First-principles data

- Zr6PtSb2 (P31m), In substituting for Sb, 1 in 12: HSE12 density of states within about 0.4 eV of the Fermi level 0.464 states/eV per atom
- Ru7Co3 (P-6m2), Ga incorporated on the Co sublattice (site 2 of 2), doped with 11.1% gallium: DFT (PBEsol) density of states within about 0.4 eV of the Fermi level 0.999 states/eV per atom, spin polarisation near the Fermi level -5.73 %, net spin moment of the cell 8.612 μB, largest spin moment on one atom 1.178 μB
- NbMo7 (R-3m), neutral Nb vacancy, 32-site supercell: HSE06 hybrid DFT density of states within about 0.4 eV of the Fermi level 0.458 states/eV per atom
- Y7Au2Te2 (Imm2), Ag incorporated on the Au sublattice, on 1 of 6 sublattice sites: r2SCAN meta-GGA density of states within about 0.4 eV of the Fermi level 0.860 states/eV per atom
- Co7Ni2 (P-31m), neutral Co vacancy (next to 6 Co and 6 Ni), 27-site supercell: HSE06 hybrid DFT (remark: doubtful: the cells may be in different spin or electronic states, so their differences needn't come from the stated change) density of states within about 0.4 eV of the Fermi level 0.310 states/eV per atom, spin polarisation near the Fermi level -46.14 %, net spin moment of the cell 43.85 μB, largest spin moment on one atom 2.121 μB
- CaScPt2Ga2 (P-3m1): MS-PBEl density of states within about 0.4 eV of the Fermi level 0.562 states/eV per atom
- uranium diantimonide (USb2) (P4/nmm), Bi incorporated on the Sb sublattice (8-fold site), on 1 of 16 sublattice sites: DFT (PBEsol) density of states within about 0.4 eV of the Fermi level 2.179 states/eV per atom, net spin moment of the cell 0.000 μB, largest spin moment on one atom 1.809 μB
- Mg15Sb (P-6m2): LAK density of states within about 0.4 eV of the Fermi level 0.362 states/eV per atom
- Zr2TaWC4 (P2/m): HSE06 hybrid DFT density of states within about 0.4 eV of the Fermi level 0.246 states/eV per atom
- TaRhCu4 (F-43m): BLYP density of states within about 0.4 eV of the Fermi level 0.438 states/eV per atom
- TaNbCo3Al3 (P4mm), Au incorporated on the Co sublattice (next to 4 Al, 4 Co and 4 Ta), on 1 of 12 sublattice sites: r²SCAN+rVV10 density of states within about 0.4 eV of the Fermi level 0.587 states/eV per atom, spin polarisation near the Fermi level -8.50 %, net spin moment of the cell 12.77 μB, largest spin moment on one atom 1.563 μB
- NbBC (P-6m2): MS2 density of states within about 0.4 eV of the Fermi level 0.353 states/eV per atom